First-principles data

Crystal & Space group & Case & Theory & Electron affinity χ [eV] \\
\hline
Ca4ZrN4 & P-1, #2 & (133) slab, Ca4ZrN4-terminated, with Ca4ZrN4 beneath, from the bulk band edges & DFT (r2SCAN) & 1.12 \\